Computed values

hexagonal CdSe, vanadium-for-Cd substitution, growth conditions chosen to minimise the dopant's formation energy, chemical potentials of -1.16 eV (V) and -0.46 eV (Cd) referenced to the elements by r²SCAN+rVV10 with HSE06 band edges (remark: not checked against measurements) => E$_{f}$(q = +3, E$_{F}$ = E$_{VBM}$) 0.31 eV, E$_{f}$(q = +2, E$_{F}$ = E$_{VBM}$) -0.07 eV, E$_{f}$(q = +1, E$_{F}$ = E$_{VBM}$) -0.21 eV, E$_{f}$(q = 0, E$_{F}$ = E$_{VBM}$) 1.22 eV, ΔH$_{f}$ (E$_{F}$ = E$_{VBM}$ + E$_{g}$/2) 0.58 eV
CdMg$_{3}$Te$_{4}$ (P-43m, #215), Ta-for-Mg substitution (TaMg), ordered structure, atoms exchanged with the bulk elements by HSE (remark: a hybrid suits this metal reservoir poorly; not checked against measurements) => E$_{f}$(q = -1, E$_{F}$ = E$_{VBM}$) 6.99 eV
ZnMgO$_{2}$ (Pmc2$_{1}$, #26), N-for-O substitution (NO), ordered alloy, lattice site 2a, coordination shell Mg ×2, Zn ×2 at avg. 1.98 Å, best-case growth for forming this defect, Δμ(N) = -1.03 eV, Δμ(O) = -3.28 eV w.r.t. the pure elements by r²SCAN with HSE06 band edges (remark: the host itself is unstable; the chemical potentials are unsure; an unsure finite-size correction; not checked against measurements) => E$_{f}$(q = +5, E$_{F}$ = E$_{VBM}$) 1.31 eV, E$_{f}$(q = +3, E$_{F}$ = E$_{VBM}$) 0.65 eV
TiZrPb$_{2}$O$_{6}$ (R3m, #160), Rh-for-Zr substitution (RhZr), growth conditions chosen to minimise the dopant's formation energy, chemical potentials of -0.62 eV (Rh) and -8.84 eV (Zr) referenced to the elements by r²SCAN with HSE06 band edges (remark: not checked against measurements) => E$_{f}$(q = -4, E$_{F}$ = E$_{VBM}$) 10.77 eV, E$_{f}$(q = -5, E$_{F}$ = E$_{VBM}$) 13.41 eV, ΔH$_{f}$ (E$_{F}$ = E$_{VBM}$ + E$_{g}$/2) -0.13 eV
BiSbTe3 (P2/m), interstitial Cl, an ordered alloy, in the growth that favours it most, with chemical potentials relative to the elements of -1.47 eV for Cl by r²SCAN+rVV10 with HSE06 band edges (remark: an unsure finite-size correction; a lower state may be missing; not converged with the cell's size; not checked against measurements) => E$_{f}$(q = +1, E$_{F}$ = E$_{VBM}$) 1.50 eV, E$_{f}$(q = -1, E$_{F}$ = E$_{VBM}$) 1.94 eV, ΔH$_{f}$ (E$_{F}$ = E$_{VBM}$ + E$_{g}$/2) 1.64 eV
rhombohedral BaTiO3 (R3m), interstitial Ag, in the growth that favours it most, with chemical potentials relative to the elements of 0 eV for Ag by r²SCAN with HSE06 band edges (remark: a lower state may be missing; not checked against measurements) => E$_{f}$(q = +3, E$_{F}$ = E$_{VBM}$) -0.15 eV, E$_{f}$(q = +2, E$_{F}$ = E$_{VBM}$) 1.43 eV, E$_{f}$(q = +1, E$_{F}$ = E$_{VBM}$) 3.48 eV, ΔH$_{f}$ (E$_{F}$ = E$_{VBM}$ + E$_{g}$/2) 5.39 eV
Aurivillius-phase Ta$_{2}$Bi$_{2}$SrO$_{9}$ (Cmc2$_{1}$, #36), Ga-for-Ta substitution (GaTa), growth conditions chosen to minimise the dopant's formation energy, chemical potentials of -3.65 eV (Ga) and -8.85 eV (Ta) referenced to the elements by r²SCAN with HSE06 band edges (remark: not checked against measurements) => E$_{f}$(q = 0, E$_{F}$ = E$_{VBM}$) 2.75 eV, E$_{f}$(q = -2, E$_{F}$ = E$_{VBM}$) 4.71 eV, ΔH$_{f}$ (E$_{F}$ = E$_{VBM}$ + E$_{g}$/2) 0.94 eV
Al$_{7}$BN$_{8}$ (Cm, #8), Pt in an interstitial position (Pt$_{\mathrm{i}}$), ordered structure, atoms exchanged with the bulk elements by HSE (remark: a lower state may be missing; a hybrid suits this metal reservoir poorly; not checked against measurements) => E$_{f}$(q = -2, E$_{F}$ = E$_{VBM}$) 12.28 eV
Al$_{2}$SbAs (P-4m2, #115), Mg-for-Al substitution (MgAl), chemically ordered alloy, growth conditions giving the lowest formation energy, Δμ(Mg) = -0.82 eV, Δμ(Al) = -0.48 eV with respect to elemental Mg and Al by r²SCAN+rVV10 with HSE06 band edges (remark: not checked against measurements) => E$_{f}$(q = -1, E$_{F}$ = E$_{VBM}$) 1.24 eV, ΔH$_{f}$ (E$_{F}$ = E$_{VBM}$ + E$_{g}$/2) 0.57 eV
ZrO$_{2}$ (Pca2$_{1}$, #29), Rh-for-Zr substitution (RhZr), growth conditions chosen to minimise the dopant's formation energy, chemical potentials of -0.32 eV (Rh) and -8.63 eV (Zr) referenced to the elements by r²SCAN with HSE06 band edges (remark: an unsure finite-size correction; not checked against measurements) => E$_{f}$(q = -5, E$_{F}$ = E$_{VBM}$) 20.55 eV
C (Fd-3m), interstitial Ag, with the pure elements as reservoirs by HSE (remark: a lower state may be missing; not checked against measurements) => E$_{f}$(q = +1, E$_{F}$ = E$_{VBM}$) 22.87 eV
zinc-blende aluminum phosphide (F4̄3m, No. 216), bismuth incorporated on the aluminum sublattice, in the growth that favours it most, with chemical potentials relative to the elements of 0 eV for Bi and -1.49 eV for Al by r²SCAN with HSE06 band edges (remark: not checked against measurements) => E$_{f}$(q = +2, E$_{F}$ = E$_{VBM}$) -0.19 eV, E$_{f}$(q = +1, E$_{F}$ = E$_{VBM}$) 0.48 eV, E$_{f}$(q = 0, E$_{F}$ = E$_{VBM}$) 1.83 eV, E$_{f}$(q = -1, E$_{F}$ = E$_{VBM}$) 4.58 eV, ΔH$_{f}$ (E$_{F}$ = E$_{VBM}$ + E$_{g}$/2) 1.62 eV
Al$_{3}$GaP$_{4}$ (P-43m, #215), Se-for-P substitution (SeP), chemically ordered alloy, growth conditions giving the lowest formation energy, Δμ(Se) = -1.38 eV, Δμ(P) = -1.04 eV with respect to elemental Se and P by r²SCAN with HSE06 band edges (remark: not checked against measurements) => E$_{f}$(q = +1, E$_{F}$ = E$_{VBM}$) -1.12 eV, ΔH$_{f}$ (E$_{F}$ = E$_{VBM}$ + E$_{g}$/2) 0.03 eV
Al$_{3}$InP$_{4}$ (P-43m, #215), Bi-for-P substitution (BiP), chemically ordered alloy, growth conditions giving the lowest formation energy, Δμ(Bi) = -0.17 eV, Δμ(P) = -0.76 eV with respect to elemental Bi and P by r²SCAN with HSE06 band edges (remark: not checked against measurements) => E$_{f}$(q = +2, E$_{F}$ = E$_{VBM}$) 1.24 eV, E$_{f}$(q = +1, E$_{F}$ = E$_{VBM}$) 1.07 eV, E$_{f}$(q = 0, E$_{F}$ = E$_{VBM}$) 1.43 eV, ΔH$_{f}$ (E$_{F}$ = E$_{VBM}$ + E$_{g}$/2) 1.43 eV
Ga7AlAs8 (F-43m), vanadium (V, which isn't a vacancy) on Al's site, an ordered alloy, in the growth that favours it most, with chemical potentials relative to the elements of -0.57 eV for V and -0.49 eV for Al by r²SCAN with HSE06 band edges (remark: not checked against measurements) => E$_{f}$(q = +2, E$_{F}$ = E$_{VBM}$) 1.74 eV, E$_{f}$(q = 0, E$_{F}$ = E$_{VBM}$) 1.17 eV, E$_{f}$(q = -1, E$_{F}$ = E$_{VBM}$) 2.58 eV, ΔH$_{f}$ (E$_{F}$ = E$_{VBM}$ + E$_{g}$/2) 1.17 eV
zinc blende CdTe, As-for-Te substitution (AsTe), atoms exchanged with reservoirs of the pure elements by HSE (remark: not converged with the cell's size; not checked against measurements) => E$_{f}$(q = 0, E$_{F}$ = E$_{VBM}$) 1.86 eV
Si$_{2}$CN$_{4}$ (Aea2, #41), Y-for-Si substitution (YSi), growth conditions Δμ_Y = -5.13 eV and Δμ_Si = -2.98 eV, measured from the elemental solids or gases by r²SCAN with HSE06 band edges + a polaron self-interaction correction (remark: the host itself is unstable; the chemical potentials are unsure; not converged with the cell's size; not checked against measurements) => E$_{f}$(q = 0, E$_{F}$ = E$_{VBM}$) 3.66 eV
zircon-type ZrSiO$_{4}$, Nb-for-Zr substitution (NbZr), growth conditions chosen to minimise the dopant's formation energy, chemical potentials of -1.35 eV (Nb) and -4.46 eV (Zr) referenced to the elements by r²SCAN with HSE06 band edges (remark: not checked against measurements) => E$_{f}$(q = +1, E$_{F}$ = E$_{VBM}$) -3.31 eV, E$_{f}$(q = 0, E$_{F}$ = E$_{VBM}$) 0.67 eV, ΔH$_{f}$ (E$_{F}$ = E$_{VBM}$ + E$_{g}$/2) -0.08 eV
Ge4SeS3 (P-1), La on Ge's site, an ordered alloy, on the 2i site with 3 S neighbours at a mean 2.44 Å, in the growth that favours it most, with chemical potentials relative to the elements of -5.67 eV for La and 0 eV for Ge by r²SCAN+rVV10 with HSE06 band edges (remark: not converged with the cell's size; not checked against measurements) => E$_{f}$(q = +1, E$_{F}$ = E$_{VBM}$) 0.40 eV, ΔH$_{f}$ (E$_{F}$ = E$_{VBM}$ + E$_{g}$/2) 1.21 eV
GeAsSe (Pnna, #52), Br-for-Se substitution (BrSe), growth conditions Δμ_Br = 0 eV and Δμ_Se = 0 eV, measured from the elemental solids or gases by r²SCAN+rVV10 with HSE06 band edges (remark: the defect may not keep this charge in a larger cell; not checked against measurements) => E$_{f}$(q = -2, E$_{F}$ = E$_{VBM}$) 5.12 eV
ZrHfO$_{4}$ (P2$_{1}$, #4), Sr-for-Zr substitution (SrZr), chemically ordered alloy, growth conditions giving the lowest formation energy, Δμ(Sr) = -5.72 eV, Δμ(Zr) = -9.04 eV with respect to elemental Sr and Zr by r²SCAN with HSE06 band edges + a polaron self-interaction correction (remark: not checked against measurements) => E$_{f}$(q = -1, E$_{F}$ = E$_{VBM}$) 5.19 eV
monoclinic As$_{2}$Se$_{3}$, C-for-Se substitution (CSe), 4e site, 2 × As at avg. 2.41 Å, all Δμ = 0 vs. the pure elements by HSE (remark: a lower state may be missing; not checked against measurements) => E$_{f}$(q = +2, E$_{F}$ = E$_{VBM}$) 2.47 eV
InAlP2 (P-4m2), Sn on Al's site, in the growth that favours it most, with chemical potentials relative to the elements of 0 eV for Sn and -1.39 eV for Al by r²SCAN with HSE06 band edges (remark: not checked against measurements) => E$_{f}$(q = +1, E$_{F}$ = E$_{VBM}$) -0.96 eV, E$_{f}$(q = -1, E$_{F}$ = E$_{VBM}$) 3.26 eV, ΔH$_{f}$ (E$_{F}$ = E$_{VBM}$ + E$_{g}$/2) 0.17 eV
stibnite Sb2S3 (Pnma), interstitial W, in the growth that favours it most, with chemical potentials relative to the elements of -1.68 eV for W by r²SCAN+rVV10 with HSE06 band edges (remark: a lower state may be missing; an unsure finite-size correction; not checked against measurements) => E$_{f}$(q = +6, E$_{F}$ = E$_{VBM}$) -2.04 eV
4H-SiC (P63mc), B on Si's site, on the 2b site with 4 C neighbours at a mean 1.89 Å, in the growth that favours it most, with chemical potentials relative to the elements of -0.16 eV for B and -0.59 eV for Si by r²SCAN with HSE06 band edges (remark: not checked against measurements) => E$_{f}$(q = 0, E$_{F}$ = E$_{VBM}$) 2.56 eV